In experiments on unstrained GaN (zincblende, F-43m), the band gap is 3.3 eV (0 K, direct). We ran PBE on beta-GaN (-2.4% biaxial strain in the (110) plane) and found that its theoretical VBM–CBM gap is 1.54 eV.